- hydrogenated amorphous silicon carbonitride (SiCN:H) with 39% H (modelled as Si36N22C28H54), reaction Si-N + H2 → Si-H + H-N of one molecule with one Si-N bond, at one 1.77 Å bond picked for a low product, with the attacked Si bonded to 1 H, 1 N and 2 C, and the leaving N to 1 H and 2 Si at angles of 114° and 121° to the bond: r²SCAN+rVV10 (remark: not checked against measurements; the glass is a bond-switching model) energy of the molecular precursor state relative to the gas-phase molecule plus the empty glass -0.09 eV